Calculated properties

| formula | space group | system | functional | remark | result |
|---|---|---|---|---|---|
| isolated neutral Li–Hg atom pair | - | lowest state found, positive when the dipole vector (− to +) points toward Hg | scalar-relativistic r2SCAN | - | dipole moment (2.6 Å apart) -0.56 D |
| the aqueous cleavage of the Sn-O bond of Sn(OH)3-OGa(OH)2(H2O) (a cluster model of an oxide of In, Ga, Zn or Sn, such as IGZO or ITO) by acid hydrolysis with H3O⁺ | - | 3 further explicit waters, etchant at 1 mol/L, hydrolysis | ωB97M-V/SMD//B3LYP-D4 | this method missed its lab check; the metal has fewer neighbors than in many solids, so may react far more easily than its film; the metal may hold too few waters; ωB97M-V's barriers on metals are below measured ones; forms with a further bridge, which can be much lower, were left out | gas-phase electronic part of the Gibbs energy barrier at 25 °C 54.5 kJ/mol; continuum solvation part of the Gibbs energy barrier at 25 °C -5.4 kJ/mol; zero-point part of the Gibbs energy barrier at 25 °C -5.3 kJ/mol; thermal enthalpy part of the Gibbs energy barrier at 25 °C -1.1 kJ/mol; entropic (-TΔS) part of the Gibbs energy barrier at 25 °C 0.9 kJ/mol |
| adsorbed CH₃CH₂CH₂CH₃ on Ru(10-15) | - | - | optB88-vdW//rev-vdW-DF2 | the same calculation in rev-vdW-DF2 missed its lab check | adsorption energy (negative if bound) -0.81 eV; formation energy (against CH4(g) and H2(g)) 1.15 eV |
| wurtzite GaN with B on 4.17% of the cation sites | - | (0001) film at -3% biaxial strain, one quasi-random Ga46B2N48 cell, lowest unconstrained path found for polarization reversal in 48 formula units | HSE06 on r2SCAN+rVV10 geometries | - | theoretical band gap (at the transition state) 3.49 eV |
| Si(100)-(2×1), with one H on each dimer atom, after adsorbing 1.7 HF per nm² | - | removal of one surface atom as SiF2(g), 1.18 nm² cell | r2SCAN+rVV10 | not checked against measurements; a rebuilt layer, which a real surface needn't reach; an upper bound | removal energy (at the easiest site found, with any ligands taken from the surface) 3.54 eV |
| monoclinic IGZO (InGaZnO₄) | P2/m, monoclinic | Si substitutional on Ga, ordered cations, ground-state configuration in each charge state | r2SCAN | not checked against measurements | lowest principal value of the elastic dipole (positive if it expands the crystal) (charge +1, Fermi level at the valence band top) -7.3 eV; middle principal value of the elastic dipole (positive if it expands the crystal) (charge +1, Fermi level at the valence band top) -3.7 eV; highest principal value of the elastic dipole (positive if it expands the crystal) (charge +1, Fermi level at the valence band top) 4.5 eV |
| cubic iron (Fe) | Im-3m, cubic | under (001)[100] shear, all other stress components relaxed | r2SCAN | functionals differ widely for this metal | true shear stress (at 14% shear strain) 10.8 GPa; true shear stress (at 14.4% shear strain) 10.6 GPa; true shear stress (at 14.9% shear strain) 9.60 GPa |
| an O vacancy near the interface of amorphous HfO2 on monolayer WS2 | - | 4.2 Å into the amorphous HfO2 from interface 1, at a site bonded to 3 Hf | r2SCAN+rVV10 | one site in one model; one charge is only metastable; the same calculation in HSE06 missed its lab check | transition level above valence band of monolayer WS2 (+1/0) 2.02 eV |
| Mo(C₂H₄)Cl₃* → MoCl₃* + C₂H₄* on Mo(110) | - | - | rev-vdW-DF2 | further bonds break past the saddle | Mo-C distance in the transition state (breaking bond) 3.25 Å; magnitude of the transition state's imaginary frequency (rigid slab) 58 cm-1; net Bader charge on the adsorbate in the transition state -1.89 e; zero-point correction to the forward barrier -0.01 eV |
| amorphous InGaZnO_x (In/Ga/Zn molar ratio 2/2/1) | - | O atom (bonded to 3 In and 1 Zn at 2.05 to 2.18 Å), quenched, defect-free, sample ID 8 | r2SCAN with semicore states | such values missed their lab check; a learned potential made the glass | quadrupole coupling C_Q of ¹⁷O -2.18 MHz |
| the gas-phase dissociative ionization e⁻ + Sn(OH)(Me-amd) → Sn(OH)⁺ + Me-amd + 2 e⁻ | - | Me-amd: N,N'-dimethylacetamidinato | PBE0-D3(BJ)//ωB97X-D3(BJ) | not checked against measurements | thermochemical threshold energy at 0 K 10.15 eV |
| interstitial Ni in amorphous Al₂O₃ | - | defect charge +1, ensemble average over cells | PBEsol on r2SCAN geometries | not checked against measurements; a learned potential made the glass; a lower path may be missing | barrier to migrate 10 Å from its lowest site 2.18 eV |